crystal	space group	case	functional	remark	formation energy [eV]
YFePd6	P4/mmm, No. 123	neutral Y vacancy defect (Vac(Y)), supercell size: 32 atoms, reference: pure elements	DFT-HSE06	doubtful: it includes the strain energy of another functional's geometry	5.5
CaLa2InO	P4/mmm, No. 123	neutral Ca antisite on the La site (Ca(La)), supercell size: 30 atoms, reference: pure elements	DFT-PBEsol	-	0.0
Hg7SeTe6	Cm, No. 8	neutral Hg vacancy defect (Vac(Hg)) (site 3 of 7), supercell size: 42 atoms, reference: pure elements	DFT (LDA)	doubtful: it includes the strain energy of another functional's geometry	1.8
SrTa3O6	R3m, No. 160	neutral Ta vacancy defect (Vac(Ta)), supercell size: 50 atoms, reference: pure elements	BLYP	doubtful: it includes the strain energy of another functional's geometry	-0.6
Y2HfZrN4	P2/m, No. 10	neutral Hf antisite on the Zr site (Hf(Zr)), supercell size: 64 atoms, reference: pure elements	r2SCAN+SOC	doubtful: it includes the strain energy of another functional's geometry	0.0
Ga4Al2PAs5	R3, No. 146	neutral Al vacancy defect (Vac(Al)) (site 2 of 2), supercell size: 48 atoms, reference: pure elements	DFT-PBEsol	doubtful	3.6
ordered GaAs0.125Sb0.875	Amm2, No. 38	neutral As self-interstitial (As(i)), supercell size: 32 atoms, reference: pure elements	PBEsol+D3(BJ)	doubtful: it includes the strain energy of another functional's geometry	2.3
Mo4S2Se5Te	Pm, No. 6	neutral Te antisite on the Mo site (Te(Mo)) (next to 2 S, 3 Se and 1 Te), supercell size: 24 atoms, reference: pure elements	HSE06+D3(BJ)	doubtful: it includes the strain energy of another functional's geometry	5.2